Computed values

MnRu4Ge3 in I4/mmm was studied in r2SCAN, where its net magnetic moment equals 0.00 μB/atom.

YInRu2O7 in Imma was studied in r2SCAN (remark: not the ground state), where its net magnetic moment equals 0.36 μB/atom.

Within HSE06, GdAgSe2 in I41md (at 6 GPa) is found to have a net magnetic moment of 1.75 μB/atom.

Y3MnAl3SiGe in P-6 (spins alternating (10-11) planes) was studied in mBEEF, where its net magnetic moment equals 0.00 μB/atom.

Ni3Ag2Cu2 in C2/m was studied in HSE06 (remark: doubtful: it relaxed to a cell whose proportions differ from the given one's by over 8%), where its net magnetic moment equals 0.40 μB/atom.

ZrMnIr in Imma (+1.5% biaxial strain in the (001) plane) was studied in r2SCAN, where its net magnetic moment equals 0.00 μB/atom.

Within PBEsol, lithium nickel oxide in C2/c is found to have a net magnetic moment of 0.25 μB/atom.

Within HSE06, SrFe2Se6 in P-31m is found to have a net magnetic moment of 0.51 μB/atom.